Computed values

Within transition-state theory on r²SCAN+rVV10, the reaction O-H* + SiH2(NEt2)2 → O-SiH(NEt2)2* + H2 (SiH2(NEt2)2 = bis(diethylamino)silane) on amorphous SiO2 with 4.1×10¹⁴ OH/cm² (A = 1.45 nm², P = 10 Pa) (remark: this method missed its lab check on sticking probabilities; one patch of a glass that a learned potential made; the adsorbed and transition states count from slightly different forms of the surface; the slab has a lower form; with estimated vibrations) is found to have a log10 of the net rate per site in s⁻¹, ignoring competing reactions (150 °C) of -7.3, a log10 of the net rate per site in s⁻¹, ignoring competing reactions (250 °C) of -6.7, a log10 of the net rate per site in s⁻¹, ignoring competing reactions (350 °C) of -6.3 and a log10 of the net rate per site in s⁻¹, ignoring competing reactions (450 °C) of -6.0.
the aqueous conversion of [Co(C2H3O2)(OH)(H2O)4] (octahedral, quartet, ligand bound by 1 carboxyl O) to [Co(C2H3O2)(OH)(H2O)3] (trigonal bipyramidal, quartet, ligand bound by 1 carboxyl O) (balanced by liquid water; ligand, in any protonation state: acetate) was studied in r²SCAN-D4/SMD//B3LYP-D4 with no outer waters (remark: not checked against measurements), where its standard Gibbs energy change at 25 °C equals -2.7 kJ/mol.